Calculated properties

## underdense amorphous InGaZnO4 of density 4.75 g/cm³, In atom (neighbours O at 2.06, 2.16 and 2.18 Å; H at 1.97 Å; nearest metal Zn at 2.80 Å; 1.59 Å from the defect) with the most spin in its sphere at an O vacancy holding one H (charge 0; as H on metal; the missing O was bonded to 2 In and 1 Zn; nearest metals In at 1.6 Å, Zn at 2.4 Å, In at 2.4 Å, Ga at 3.0 Å and In at 3.7 Å)
LAK on r²SCAN geometries results
remark: a learned potential made the glass; it may ionize in a larger cell; this form is never the stable one in HSE06
atomic s spin population ρs in the PAW sphere: 0.090 electrons
p spin population ρp inside the atom's PAW sphere: 0.067 electrons
d-orbital spin population in the atom's PAW sphere: 0.008 electrons